Q: What does rev-vdW-DF2//r²SCAN+rVV10 give for the etch step O2(g) → O (on 1 Ir) + O (on 3 Ir) (O2 breaking its O-O bond) on Ir (111) surface, no adsorbates (1.02 nm² slab cell) (remark: not checked against measurements; its electronic state is in doubt)?
A: The reaction energy (from the separated reactants to the product) is -2.52 eV.

Q: What does r2SCAN give for Sb on C's site in 3C-SiC (space group F-43m)?
A: The distance from the Sb atom to its nearest neighbour, Si (charge +1) is 2.30 Å and the displacement of the Sb atom from the lattice site (charge +1) is 0.00 Å.

Task: estimate the rev-vdW-DF2//r²SCAN+rVV10 result for the reaction N-Ta(NtBu)(NEt2)2* + NH3 → N-Ta(NtBu)(NH2)(NEt2)* + HNEt2 (co-reactant's ligand exchange; following N-H* + Ta(NtBu)(NEt2)3 → N-Ta(NtBu)(NEt2)2* + HNEt2; the grafted Ta is bonded to one NH of the surface) on β-Si<sub>3</sub>N<sub>4</sub>(0001), surface coverage 6.0 NH<sub>2</sub> nm⁻² and 6.0 NH nm⁻² (in-plane supercell area 1.50 nm²) (remark: not checked against measurements).
Answer: adsorption energy before reaction (negative if bound) -0.49 eV, reaction energy (from the separated reactants to the separated products) 0.15 eV, reaction energy (from the separated reactants to the separated products, at the best site found) 0.11 eV, reaction energy (from the separated reactants to the adsorbed products, before desorption) 0.18 eV and desorption energy of the gaseous product -0.03 eV

Q: What does r²SCAN ΔSCF on r²SCAN+rVV10 geometries give for a Cl atom (bonded to Hf of the surface) of reacted HfCl4 (split into Cl3Hf (on Hf and O) and Cl (on Hf)) on hydroxylated (-111) surface of monoclinic HfO<sub>2</sub> with 2.3 terminal and 2.3 bridging OH groups per nm² (coverage 0.76 × 10¹⁴ cm⁻²) (remark: its lab check passed, but had no case like this; other products may be lower)?
A: The core-level Cl 2p3/2 binding energy (from the vacuum level of the adsorbate-free surface, calibrated to one measured line) is 202.56 eV.

Task: estimate the scalar-relativistic LDA result for an isolated pair of neutral Kr and Te atoms (lowest electronic state found, spin-unrestricted) (remark: unlike r2SCAN's).
Answer: net number of unpaired spins (0.35 Å apart) 2

Task: estimate the harmonic transition-state theory on rev-vdW-DF2 result for NH<sub>3</sub>* → NH<sub>2</sub>* + H* on Mo(110) already carrying 4.5 × 10¹⁴ N(CH<sub>3</sub>)<sub>2</sub>/cm² (slab cell with a surface area of 1.12 nm²) (remark: this method missed its lab check on clean surfaces' barriers; the layer rearranges into a higher form than its reference, and a lower one may exist; the barrier may be too high, as the path starts above the reactants' lowest state).
Answer: log10 of the forward rate constant in s⁻¹ (200 °C) 6.4, log10 of the forward rate constant in s⁻¹ (300 °C) 7.4, log10 of the forward rate constant in s⁻¹ (400 °C) 8.1 and log10 of the backward rate constant in s⁻¹ (300 °C, per site at unit coverages) -1.8

Task: estimate the LAK on r²SCAN geometries result for an O atom (bonded to 1 In and 2 Ga; 3.75 Å from the defect) at an O vacancy holding one H (charge -1; as H on metal; the missing O was bonded to 2 In and 1 Ga; nearest metals Ga at 1.6 Å, In at 2.1 Å, In at 2.7 Å, Ga at 3.5 Å and Ga at 3.6 Å) in InGaZnO<sub>4</sub> (amorphous, quench rate = 270 K/ps) (remark: such values missed their lab check; a learned potential made the glass; it may ionize in a larger cell; metals trap two of the electrons, and in HSE06 such forms are almost never as stable as charge +1).
Answer: quadrupole coupling C_Q of ¹⁷O 4.07 MHz

Q: What does ωB97M-V//ωB97X-D3(BJ) give for the gas-phase dissociative ionization e⁻ + SiF(OMe)2 → SiF(OMe)⁺ + OCH3 + 2 e⁻ (remark: not checked against measurements)?
A: The thermochemical threshold energy at 0 K is 12.13 eV.

Task: estimate the ωB97M-V//ωB97X-D3(BJ) result for the NH2⁺ + RuF2 + 2e⁻ fragmentation channel of gas-phase RuF2(NH2) under electron impact (remark: not checked against measurements; a ground state's spin is unsure).
Answer: thermochemical threshold energy at 0 K 13.25 eV

Task: estimate the r²SCAN with spin–orbit coupling + a Boltzmann size-effect model result for LaNi<sub>2</sub>Si (space group R-3m) (grain-boundary-free, perfectly rough surfaces (p = 0), orientationally averaged) (remark: not checked against measurements; its bulk resistivity comes from a calculation that missed its lab check).
Answer: thin-film resistivity at 295 K (5 nm thick) 39.8 μΩ cm, thin-film resistivity at 295 K (10 nm thick) 31.6 μΩ cm, thin-film resistivity at 295 K (20 nm thick) 27.4 μΩ cm and thin-film resistivity at 295 K (50 nm thick) 25.0 μΩ cm

Task: estimate the transition-state theory with Eckart tunneling on ωB97M-V//ωB97X-D3(BJ) result for MoBr<sub>4</sub> + CH<sub>3</sub> → MoBr<sub>3</sub> + CH<sub>3</sub>Br (abstraction, gas phase) (remark: not checked against measurements).
Answer: log10 of the rate constant in cm³ molecule⁻¹ s⁻¹ (100 °C, high-pressure limit) -15.6, log10 of the rate constant in cm³ molecule⁻¹ s⁻¹ (200 °C, high-pressure limit) -14.8, log10 of the rate constant in cm³ molecule⁻¹ s⁻¹ (300 °C, high-pressure limit) -14.3 and log10 of the rate constant in cm³ molecule⁻¹ s⁻¹ (400 °C, high-pressure limit) -13.9

Task: estimate the RPBE//rev-vdW-DF2 result for the elementary step SiCl<sub>3</sub>I* → SiCl<sub>3</sub>* + I* on the Si-terminated (210) surface of HfSi (cell with b < c < a) (remark: not checked against measurements; an adsorbate has partly split).
Answer: reaction energy (each species adsorbed separately) -1.01 eV

Q: What does rev-vdW-DF2 give for the surface reaction CH<sub>2</sub>C_ads → CHC_ads + H_ads on TiN(100), N/Ti termination?
A: The C-H distance in the transition state (breaking bond) is 2.53 Å, the magnitude of the transition state's imaginary frequency (rigid slab) is 66 cm-1, the net Bader charge on the adsorbate in the transition state is -1.07 e and the zero-point correction to the forward barrier is -0.19 eV.

Task: estimate the PBEsol on HSE06 geometries result for the V<sub>Si</sub>–Te<sub>Si</sub> pair in Si (charge +1, spin 1/2, about Cs symmetry, nucleus: Si with 4 Si at 2.35 to 2.36 Å, 5.9 Å from the atom with the most spin) (remark: the isotropic part lacks core polarization).
Answer: isotropic ²⁹Si hyperfine coupling a -11.8 MHz and axial ²⁹Si hyperfine coupling b (A∥ = a + 2b) -1.69 MHz

Task: estimate the r²SCAN + T-matrix and Boltzmann transport result for the point defect Si<sub>Al</sub> in AlAs (N<sub>defect</sub> = 1e20 cm^-3, charge state +1, free-carrier scattering omitted) (remark: this method missed its lab check on dopants that give free carriers; the defect's scattering is probably a little low).
Answer: mean phonon-defect scattering rate (0.5 THz) 0.0016 ns⁻¹, mean phonon-defect scattering rate (1 THz) 0.029 ns⁻¹, mean phonon-defect scattering rate (1.5 THz) 0.19 ns⁻¹, mean phonon-defect scattering rate (2 THz) 1.2 ns⁻¹, mean phonon-defect scattering rate (3 THz) 16 ns⁻¹ and mean phonon-defect scattering rate (4 THz) 18 ns⁻¹

Q: What does ωB97M-V/SMD//B3LYP-D4 with 12 explicit outer waters plus a DLPNO-CCSD(T) correction found without them give for the uptake of one C<sub>2</sub>H<sub>2</sub>O<sub>4</sub> molecule by [TaO(OH)<sub>3</sub>(H<sub>2</sub>O)<sub>2</sub>](aq) to produce [Ta(C<sub>2</sub>O<sub>4</sub>)(OH)<sub>3</sub>(H<sub>2</sub>O)](aq) with loss of 2 H<sub>2</sub>O (ligand, in any protonation state: oxalate) (remark: not checked against measurements, and ωB97M-V/SMD's mean absolute error on binding constants is 1.8 log units)?
A: The log10 of the equilibrium constant at 25 °C is 3.0.